Computed values

Q: What does HSE06 on r2SCAN geometries give for a Ga atom (bonded to 4 O; to 5 O without the defect; 2.12 Å from the defect) at an O vacancy with one H 3.9 Å away (charge +1; as H on metal; the missing O was bonded to 3 Ga; the metals nearest to the vacant site are Ga at 1.8 Å, Ga at 2.1 Å, Ga at 2.4 Å, Ga at 2.9 Å and Ga at 3.2 Å) in amorphous Ga-Zn oxide (Ga:Zn = 5:1) (remark: such values missed their lab check; a learned potential made the glass)?
A: The ⁷¹Ga quadrupolar coupling constant C_Q is 29.9 MHz.

Q: What does r2SCAN+rVV10 give for a single Sb adatom on the Ru(101̄0) surface (remark: not checked against measurements; the slab's magnetism may be an artefact)?
A: The Eb of the adatom relative to the free atom (negative = bound) is -5.315 eV.

Task: estimate the r²SCAN result for an unsupported 1.65-nm-thick nanosheet with (101) faces, made of Pt₂Si (I4/mmm) (15 atomic layers, both faces Pt-terminated and cut 0.82 Å above the next Si layer, 300 K, current along [1-1-1]) (remark: not checked against measurements).
Answer: G_ball/W (ΔEF = -0.2 eV) 10.8 G₀/nm, G_ball/W (ΔEF = -0.1 eV) 10.9 G₀/nm, G_ball/W (ΔEF = +0.1 eV) 10.8 G₀/nm and G_ball/W (ΔEF = +0.2 eV) 10.2 G₀/nm

Q: What does GGA-PBEsol give for the band of the umbrella of CH3 bonded to Si (one mode per cell) at the reacting site after the step SiH3CH3(g) → SiH2CH3* + H* (at the two atoms of one dimer (bare Si and bare Si)) on clean Si0.25Ge0.75(001)-2×1 (2.5 nm² cell) (remark: not checked against measurements; the product may have lower forms; rough, from few k-points)?
A: The in-plane IR intensity per cell (x + y) is 1.7 km/mol.

Q: What does DD-r2SCAN give for the Ge(Zr)–Ca(Zr) pair in monoclinic ZrO₂ (P2₁/c) (in its lowest form at each charge) (remark: the pair may not be bound; not checked against measurements)?
A: The P_min (q = -4, EF at VBM), lowest principal value of the elastic dipole tensor Pij (P > 0 for expansion) is 16.8 eV, the middle of the three eigenvalues of the elastic dipole P, charge state q = -4, Fermi level pinned at the VBM, P > 0 for expansion is 21.0 eV and the P1 in the -4 charge state for EF = Ev (elastic dipole principal values ordered P1 ≥ P2 ≥ P3, positive for dilatation of the crystal) is 38.3 eV.

Q: What does a mean-field microkinetic model on optB88-vdW//rev-vdW-DF2 (worse than guessing on published processes) give for an AB-type thermal ALD process (A = W((CH₃)₃CN)2(N(CH₃)₂)2, B = Si₂H₆) for WSi₂ on Si-terminated tetragonal WSi₂(112) (doses: 10 Pa for 2 s then 100 Pa for 10 s, with 5 s purges) (remark: this model missed its lab check; growth from the precursor alone may be false; the model has no sink for the precursor's carbon, so any that stays limits growth; saturation is unsure, as dense layers rebuild the surface; no growth of WSi2, with solid Si3N4 favoured; that may be false, as this functional puts deposition too far uphill; not yet steady)?
A: The net GPC (W, 300 °C) is 0.011 atoms/nm².

Q: What does DD-PBE0 on HSE06 geometries give for the Liᵢ–La(Hf) pair in baddeleyite-type HfO₂ (charge +2, spin 1, about C1 symmetry, nucleus: Hf with 7 O at 2.04 to 2.20 Å and 1 Li at 2.51 Å, 2.08 Å from the atom with the most spin) (remark: the isotropic part lacks core polarization)?
A: The A_iso(¹⁷⁷Hf) is -11.3 MHz and the ¹⁷⁷Hf anisotropic hyperfine parameter b (A∥ = a + 2b) is 0.38 MHz.

Q: What does r2SCAN+rVV10 give for one Ar atom in amorphous Y₂Si₂O₇ network (at one cell's lowest site, centred 2.52 Å from the nearest atom of the undisturbed glass, closest contact Ar to O 2.70 Å, at rest) (remark: a learned potential made the glass)?
A: The ω_harm of the guest (highest mode, fixed host) is 200 cm-1, the harmonic wavenumber ν̃ of the 2nd highest guest mode in a rigid glass matrix is 160 cm-1 and the 3rd highest guest harmonic frequency in the frozen-host approximation is 90 cm-1.

Q: What does HISS give for an N vacancy with added 2 F near the interface of Si2N2O on Si(001) (0.2 Å into the Si from interface 1) (remark: one site in one model; one charge is only metastable; includes a wider rearrangement of the stack; the same calculation in HSE06 missed its lab check)?
A: The energy of the +1/0 charge transition level above the valence-band maximum of silicon is 1.46 eV and the energy of the 0/-1 charge transition level above the valence-band maximum of silicon is 1.81 eV.

Q: What does r2SCAN+rVV10 give for rock salt Zn0.67Mg0.33O with Ti on 4.17% of the cation sites and compensating vacancies on 4.17% of the cation sites (stress-free, one quasi-random Zn28Mg16Ti2O48 cell) (remark: not checked against measurements)?
A: The lattice parameter a is 4.234 Å.

Task: estimate the BEEF-vdW on rev-vdW-DF2 geometries result for an ordered monolayer of the thiol C4H10S (R-SH → RS* + H*, R = butyl, H* on a surface anion) on clean rutile GeO₂(110) slab (4.2 molecules per nm², 3 per cell) (remark: this kind of calculation missed its lab check; sensitive to the slab's thickness; such changes were mostly too negative; not every molecule is bonded to the surface; protons moved, so the layer isn't quite the equation's product).
Answer: coating-induced work function change Δφ from the vacuum level shift under flat-band conditions -1.58 eV

Q: What does GGA-PBEsol give for Sn:Hf₀.₅Zr₀.₅O₂ in the antipolar Pbca phase, 6.25 cation% Sn (clamped to the polar phase's (001) plane at -2% biaxial strain, in its own lowest orientation, one quasi-random Hf15Zr15Sn2O64 cell) (remark: not checked against measurements)?
A: The minimum pseudocubic lattice parameter is 4.932 Å, the second-longest pseudocubic lattice parameter is 5.143 Å and the longest pseudocubic lattice constant is 5.236 Å.

Task: estimate the HSE06 result for N-on-O substitutional defect near the amorphous HfO₂/amorphous InGaZn₄O₇ heterointerface (1.9 Å into the amorphous InGaZn4O7 from interface 2, at a site bonded to 1 Ga + 1 In + 2 Zn) (remark: one site in one model; a metastable level; includes a wider rearrangement of the stack; not converged with the cell's size; this method missed its lab check; includes rebonding).
Answer: configuration-coordinate difference ΔQ between the +1 and 0 charge states 31.8 amu^½ Å

Q: What does HSE06 give for Be on Si's site next to F on C's site in 4H-SiC (P63mc) (4H polytype, charge 0, spin 1/2, on the hexagonal site of Si and the quasi-cubic site of C, about C1 symmetry, nucleus: Si with 4 C at 1.87 to 1.89 Å, 2.92 Å from the atom with the most spin) (remark: this charge is never the stable one; the isotropic part lacks core polarization)?
A: The Si-29 contact hyperfine constant is -42.7 MHz and the anisotropic ²⁹Si hyperfine constant b (A∥ = a + 2b) is -2.08 MHz.

Task: estimate the LAK on r2SCAN geometries result for an O atom (bonded to 2 Ga and 1 Zn; 3.71 Å from the defect) at an O vacancy (charge +2; the missing O was bonded to 3 Ga and 1 Zn; nearest metals Ga at 2.1 Å, Ga at 2.3 Å, Ga at 2.3 Å, Zn at 2.4 Å and Ga at 3.0 Å) in amorphous InGaZnO_x (In/Ga/Zn molar ratio 1/3/2) (remark: such values missed their lab check; a learned potential made the glass).
Answer: ¹⁷O quadrupole coupling C_Q (eQV_zz/h) 5.44 MHz

Task: estimate the GGA-PBEsol result for a 3-atom W cluster on bare rutile TiO2(110) (unreacted with the surface) (remark: the same calculation in r2SCAN+rVV10 missed its lab check; rests on an intact structure that is metastable against reacting with the surface; depends on the slab's thickness).
Answer: relative energy of the upright or heaped isomer with respect to the flat-lying isomer -0.01 eV

Task: estimate the r2SCAN+rVV10//rev-vdW-DF2 result for the decomposition of chemisorbed or physisorbed CH₃CH(CH₃)O to surface-bound CH₃CHCH₃ and O on Si/Ti-terminated Ti₅Si₃(0001) (remark: the same calculation in rev-vdW-DF2 missed its lab check; run without spin, with rev-vdW-DF2's change with spin added; the program warned about an electronic state).
Answer: forward barrier Ea,fwd, referenced to the adsorbed reactant 0.84 eV

Q: What does rev-vdW-DF2 give for Al(hfac)(CH3)2 adsorbed on Al/Cu-terminated θ-CuAl2(101) (hfac: hexafluoroacetylacetonate) (remark: some starts fell apart, so it may be short-lived)?
A: The change in zero-point vibrational energy (ZPVE) upon adsorption is -0.02 eV, the Bader charge on the adsorbate (net) is -1.61 e, the work-function difference between the surface with and without the adsorbate, one adsorbate per 1.88 nm² is 0.23 eV and the largest harmonic frequency of the adsorbed species is 3086 cm-1.

Q: What does HSE06 give for the Liᵢ–Fe(Ga) pair in wurtzite GaN (charge +1, spin 5/2, about Cs symmetry, nucleus: Ga with 4 N at 1.94 to 1.95 Å, 3.19 Å from the atom with the most spin) (remark: the isotropic part lacks core polarization)?
A: The Fermi contact term for ⁶⁹Ga is 4.83 MHz and the anisotropic part (A∥ − a_iso)/2 of the ⁶⁹Ga hyperfine interaction is 1.08 MHz.

Task: estimate the HSE06 on r2SCAN geometries result for InP:Cl (F-43m, N_Cl = 6.1×10²⁰ cm⁻³, 3.12% of P sites) (periodic array of neutral dopants, at the undoped r2SCAN+rVV10 lattice, site symmetry m, no spin-orbit coupling) (remark: not checked against measurements; the host is distorted throughout the cell).
Answer: energy of the lowest split conduction-band-edge level in the doped crystal relative to the undoped edge -1.254 eV, spectral weight of the lowest level of the split conduction band edge 7 %, shift of the second-lowest split CBM level upon doping 0.106 eV and spectral weight carried by the second-lowest level arising from the conduction-band-edge splitting 78 %

Task: estimate the ωB97M-V/C-PCM//B3LYP-D4 result for the aqueous cleavage of the Ge-O bond of Ge(OH)3-OGe(OH)3 (a cluster model of GeO2) by HF2⁻ (4 further explicit waters, etchant at 1 mol/L, associative path) (remark: this method missed its lab check).
Answer: Gibbs energy of activation at 25 °C taken as the largest increase from the reactants or any preceding minimum 19.3 kJ/mol and log10 of the Eyring rate constant per bond (s⁻¹) at 25 °C and 1 M etchant 9.4

Task: estimate the r²SCAN result for an O atom (bonded to 3 Ga; 2.96 Å from the defect) at an O vacancy (charge 0; the missing O was bonded to 2 Ga and 1 Zn; nearest metals Ga at 1.7 Å, Zn at 1.7 Å, Ga at 2.4 Å, Ga at 3.2 Å and Ga at 3.5 Å) in a-GaZnO (Ga:Zn = 2:1) (remark: not checked against measurements; a learned potential made the glass; with the core hole its sign may differ).
Answer: initial-state contribution to the O 1s binding energy shift from the average over O atoms in the defect-free film -0.20 eV and initial-state oxygen 1s core-electron binding energy minus that of the same atom without the defect -0.19 eV

Q: What does ωB97M-V//ωB97X-D3(BJ) give for the gas-phase dissociative ionization e⁻ + S(OH)(OtBu) → S(OtBu)⁺ (as loosely held pieces) + OH + 2 e⁻ (remark: not checked against measurements)?
A: The 0 K thermochemical limit for the reaction is 10.98 eV.

Task: estimate the PBE0-D3(BJ) on r2SCAN+rVV10 geometries result for one H2 molecule in amorphous Ta₃N₅ network (at one cell's bottleneck, in a ring of 4 Ta and 4 N atoms, centred 1.9 Å from the nearest atom of the undisturbed glass, closest contact H to N 1.90 Å) (remark: not checked against measurements; a learned potential made the glass; bonds of the glass change; for the intact gas, which may also react with the glass).
Answer: gas permeation barrier, taken as the maximum insertion energy along the easiest path through the glass with respect to the free gas 1.30 eV and Ea for diffusion (highest transition state on the easiest route through the glass vs. the most stable site) 1.52 eV

Q: What does r2SCAN on HSE06 geometries give for the W(Hf)–Mg(Hf) pair in HfZrO₄ (Pc) (polar orthorhombic phase, Hf and Zr in alternate (001) planes, charge -2, spin 1, about C1 symmetry, nucleus: Zr with 7 O at 2.07 to 2.31 Å, 3.4 Å from the atom with the most spin) (remark: not checked against measurements)?
A: The quadrupole interaction constant eQV_zz/h for zirconium-91 is -20.2 MHz.

Task: estimate the ωB97X-D3(BJ) result for the protolysis reaction PtF₆(g) + CH₃CH(CH₃)OH(g) → Pt(CH₃CH(CH₃)O)F₅(g) + HF(g).
Answer: bond length r(Pt–F) (reactant 1, reacting bond) 1.82 Å, Mayer bond order of the first reactant's reacting platinum–fluorine bond 0.93, Hirshfeld charge of Pt in the first reactant 1.05 e, reacting H-O bond distance in reactant 2 0.96 Å and second-reactant Mayer bond order for the H–O bond that undergoes reaction 0.98

Task: estimate the HSE06-D3(BJ)//r2SCAN+rVV10 with a CCSD(T) cluster correction result for the etch step (*N)2(*NH)SiH + HCl(g) → (*N)2(*NH)SiCl + H2(g) (HCl replacing H) on β-Si3N4(0001) with 6.0 Si-H and 6.0 NH per nm² (1.50 nm² cell) (remark: r2SCAN+rVV10 missed its lab check on barriers).
Answer: forward barrier from the adsorbed state 1.66 eV, ΔETS vs. isolated reactants 1.41 eV and reverse barrier from the adsorbed products 2.43 eV

Task: estimate the PBE0-D3(BJ)/SMD//B3LYP-D4 result for the aqueous cleavage of the Si-N bond of Si(OSiH3)2(NH2)-NHSiH3 (a cluster model of silicon oxynitride) by HF with H3PO4 (3 further explicit waters, etchant at 1 mol/L, its parts already together, associative path) (remark: this method missed its lab check; probably overstates the barrier, as another protonated group would leave first; ωB97M-V's Si-N barriers are far below those from measured etch rates).
Answer: Gibbs energy of activation at 25 °C taken as the largest increase from the reactants or any preceding minimum 71.1 kJ/mol and per-bond log10 TST rate (rate in s⁻¹) for 1 M preassociated etchant at T = 25 °C 0.3

Q: What does r²SCAN give for wurtzite ZnO with Al on 4.17% of the cation sites and compensating vacancies on 2.08% of the cation sites (stress-free, one quasi-random Zn45Al2O48 cell, single domain) (remark: the same calculation in r2SCAN+rVV10 missed its lab check)?
A: The piezoelectric modulus d33 is 11.9 pm/V, the piezoelectric modulus d31 is -5.7 pm/V, the piezoelectric modulus d15 is -12.9 pm/V and the effective piezoelectric coefficient d33,f of a clamped film along c is 6.17 pm/V.

Task: estimate the HSE06 result for Au on Mg's site in MgO (Fm-3m) (charge 0, spin 1/2, about D4h symmetry, nucleus: Mg with 6 O at 1.93 to 2.13 Å, 4.3 Å from the atom with the most spin, mean of 2 alike) (remark: the isotropic part lacks core polarization).
Answer: ²⁵Mg Fermi contact term a_iso 0.59 MHz and ²⁵Mg axial hyperfine parameter b (A∥ = a + 2b) 0.00 MHz

Q: What does ωB97M-V/SMD//B3LYP-D4 give for Si–Si bond rupture on H₂O attack in aqueous medium (silicon represented by the cluster Si(SiH₃)(OH)₂–SiH₃) (2 further explicit waters, in pure water, an alternative to the lowest path found, direct path with no adduct) (remark: this method missed its lab check)?
A: The Gibbs energy of activation at 25 °C taken as the largest increase from the reactants or any preceding minimum is 99.5 kJ/mol.

Q: What does HSE06 give for the Tiᵢ defect in MgAl₂O₄ spinel (Fd3̄m) (remark: a lower state may be missing; less sure for a partly filled d or f shell; the host's gap may be too narrow; this method missed its lab check)?
A: The transition level ε(4+/3+) measured from the VBM is 2.34 eV, the transition level ε(4+/3+) measured down from the CBM is 4.84 eV, the transition level ε(3+/2+) measured from the VBM is 4.19 eV, the transition level ε(3+/2+) measured down from the CBM is 2.99 eV, the transition level ε(2+/1+) measured from the VBM is 6.22 eV and the transition level ε(2+/1+) measured down from the CBM is 0.96 eV.